Simulation summary

r²SCAN gives MoNbTa14 (#65) a states at Fermi level with spin-orbit coupling of 1.16 per eV per atom.
r²SCAN predicts that Zn7Ni3 (#12) has a width of hyperbolic range of 0.00 eV and a mean interband ε2 from 800 to 2500 nm of 20.
r²SCAN predicts that WCuO4 (#14) has a hole mass (along [101]) of 3.8 m_e, a hole mass (at 2° from [10−1]) of 11 m_e and a hole mass (along b) of 12 m_e.
r²SCAN predicts that the 193Ir Mössbauer spectrum of Mn2Fe2NiIrGa2 (P-4m2) has an isomer shift against Ir metal (Ir) of 0.09 mm/s.